Crystal; Symmetry; System; Functional; Mean atomic volume [Å³/atom]
LuGa2AlO6; R3; R3 order with 54% unlike pairs; PBE; 11
ordered In0.5Al0.5P; P-4m2, #115; -; PBE; 23
IrCu; P4/mmm, #123; -; PBEsol; 13
Na6SbBi; P-6m2; -1% uniaxial strain along [0001]; PBEsol; 29
Nb2Ru4CuAl3; Amm2; +0.8% biaxial strain in the (010) plane; PET-MAD-S 1.6 (machine-learned potential); 15
Cd2Sn; P63/mmc, #194; under 6 GPa pressure; PBE; 23
Ce2YScO6; P3m1, #156; -; SevenNet-0 (machine-learned potential); 14
ordered In0.5Ga0.5Se; I222, #23; -; PBE; 27